{"formula": "Ti4C2S", "sg": "Cmcm", "xc": "r²SCAN", "Ti 3d partial density of states at the Fermi level per eV per Ti atom": 0.83, "C 2p partial density of states at the Fermi level per eV per C atom": 0.084, "S 3p partial density of states at the Fermi level per eV per S atom": 0.088}
{"formula": "MgFe2Rh3 intermetallic", "sg": "P4/mmm, no. 123", "xc": "r²SCAN", "μ_0M [T]": 1.28, "P(E_F) [%]": 34}
{"formula": "LaMg2Sn2 intermetallic", "sg": "I4/mmm, no. 139", "xc": "r²SCAN", "interband part of Im ε(ω) at a photon energy of 3 eV": 15, "interband part of Im ε(ω) at a photon energy of 5 eV": 6.9}
{"formula": "CuMnGaTe4", "sg": "P4122", "xc": "r2SCAN+rVV10", "DOS at the Fermi level (SOC included) [per eV per atom]": 0.26}